DFT results

PbSnW2O8 (#1)
functional: r²SCAN+rVV10
change of the mean refractive index with pressure: 27.03 10⁻³ per GPa
largest acousto-optic figure of merit for longitudinal sound: 86.9 10⁻¹⁵ s³/kg
largest Brillouin figure n⁷p²/ρv: 1165.7 10⁻⁹ m² s/kg